Simulation summary

Crystal	Space group	Case	Functional	Result
Ca5Ag12CdTe12	P-1	-	HSEsol	calculated energy gap including spin-orbit interaction 1.19 eV; density 6.56 g/cm^3; E_compound − E_competing phases 23 meV atom⁻¹
Cd2Be3Se4S	Cmc21	(110) surface	r2SCAN+rVV10	γ_surf 0.57 J m⁻²